DFT results

r²SCAN run on orthorhombic lanthanum gallate (Pnma) finished: lowest ω_opt(Γ) (< 0 if imaginary) = 65.57 1/cm, direction-averaged optical dielectric constant = 4.632, isotropically averaged refractive index n(λ → ∞) = 2.152